low-density a-InGaZnO4 (ρ = 5.53 g/cm³), O atom (neighbours Zn at 1.86 Å (which has 3 O), In at 2.03 Å (4 O), In at 2.19 Å (6 O); 2.82 Å from the defect) at an O vacancy (charge +2; the missing O was bonded to 2 In and 1 Ga; nearest metals In at 2.4 Å, In at 2.5 Å, Ga at 2.9 Å, Ga at 3.0 Å and Zn at 3.1 Å) by r²SCAN (remark: not checked against measurements; a learned potential made the glass; without the cell's charged background, about 0.2 eV higher per unit of positive charge; with the core hole its sign may differ) -> initial-state O 1s core-level binding energy shift relative to the O average in the defect-free film 0.59 eV, ΔE_B(O 1s, initial state) with respect to the same site in the defect-free cell 0.59 eV